Calculated properties

clean TiN(100), surface Ti atom (bonded to 5 N, and to Cl of the adsorbate; 0.1 Å below the adsorbate-free surface's top heavy atom; one of 4 alike) beside the adsorbed product of the step Si2Cl6 → SiCl3* + SiCl3* (SiCl3 = trichlorosilyl), coverage = 0.86/nm2 by PBEsol ΔSCF on r2SCAN+rVV10 geometries (remark: its lab check passed, but had no case like this; the product may have lower forms) → XPS chemical shift of Ti 2p3/2 from the substrate component 0.17 eV